DFT results

CoNiAlSi2 (P3m1)
functional: r2SCAN
E_f: -0.47 eV atom⁻¹